Computed values

We ran rev-vdW-DF2 on AlCpCl2 adsorbed on Al/Ru-terminated RuAl(110) (remark: an adsorbate's ring lies on the surface, and has nearly left its metal) and found that its shortest bond from adsorbate Al to surface Al is 2.60 Å, its shortest bond from adsorbate Al to surface Ru is 2.61 Å, its shortest bond from adsorbate C to surface Ru is 2.25 Å, its shortest bond from adsorbate Cl to surface Ru is 2.62 Å, its Al-C bond length within the adsorbate is 2.01 Å and its longest C-C bond length within the adsorbate is 1.53 Å.
We ran rev-vdW-DF2 on AlH3(N(CH3)3) adsorbed on Al/Sc-terminated Al3Sc(111) precovered with 2.5 Me-amd per nm² (2.03 nm² cell, Me-amd: N,N'-dimethylacetamidinate) (remark: the layer rearranges into a higher form than its reference, and a lower one may exist; it may split as it lands) and found that its shortest bond from adsorbate Al to surface Al is 2.73 Å, its shortest bond from adsorbate Al to surface Sc is 2.87 Å, its shortest bond from adsorbate H to surface Al is 1.89 Å, its shortest bond from adsorbate H to surface Sc is 1.99 Å, its Al-N bond length within the adsorbate is 2.16 Å and its C-N bond length within the adsorbate is 1.48 Å.
We ran rev-vdW-DF2 on Al(CH3CH(CH2)CH3)2I adsorbed on Al-terminated D023-ZrAl3(110) (remark: some starts fell apart, so it may be short-lived) and found that its shortest bond from adsorbate Al to surface Al is 2.65 Å, its shortest bond from adsorbate Al to surface Zr is 2.98 Å, its shortest bond from adsorbate C to surface Al is 2.26 Å, its shortest bond from adsorbate I to surface Al is 2.78 Å, its longest Al-C bond length within the adsorbate is 2.24 Å and its longest C-C bond length within the adsorbate is 1.54 Å.
When adsorbed AlHF on Al-terminated Ni2Al3(10-11) is calculated with rev-vdW-DF2, the shortest bond from adsorbate Al to surface Al is 2.68 Å, the shortest bond from adsorbate H to surface Al is 1.73 Å, the Al-F bond length within the adsorbate is 1.68 Å and the Al-H bond length within the adsorbate is 1.76 Å.
We ran rev-vdW-DF2 on Al(N(CH3)2)2(EtCp) adsorbed on Al-terminated NiAl(100) (remark: an adsorbate's ring lies on the surface, and has nearly left its metal; some starts fell apart, so it may be short-lived) and found that its shortest bond from adsorbate Al to surface Al is 2.74 Å, its shortest bond from adsorbate Al to surface Ni is 2.74 Å, its shortest bond from adsorbate C to surface Al is 2.03 Å, its shortest bond from adsorbate N to surface Al is 2.02 Å, its longest C-C bond length within the adsorbate is 1.56 Å and its Al-C bond length within the adsorbate is 1.98 Å.